First-principles data

Crystal  Symmetry  System  Method  Remark  Result  observed
ZnTe  Pnma  -  B3PW91  -  theoretical direct band gap 2.639 eV  ZnTe (cubic, F-43m): band gap = 2.25 eV (300 K)
Rb2GeSe2O8  R-3m  -  GW (G0W0 from HSE06)  -  theoretical direct band gap 6.007 eV  -
HfSn2TiS8  C2/m  +1.2% (001) biaxial strain  r2SCANh  -  theoretical direct band gap 0.947 eV  -
C3H3IO2  Cmce  external pressure of 1 GPa  r2SCAN+D3(BJ)  -  theoretical direct band gap 2.760 eV  -
CdPb2ZnO4  Imm2  external pressure of 7.5 GPa  revTPSS  -  theoretical direct band gap 1.209 eV  -
BiInO3  Pna21  -  DFT-HSE06  -  theoretical direct band gap 4.273 eV; median optical excitation energy 7.344 eV  -
HgZnSTe  R3m  -  B3PW91  -  theoretical direct band gap 0.884 eV  -
C32H34N2O2S2  P-1  external pressure of 1.5 GPa  HSE06+D3(BJ)  doubtful: the cell isn't fully relaxed  theoretical direct band gap 1.634 eV; harmonic average of the effective mass of holes over crystal directions 7.446 m_e  -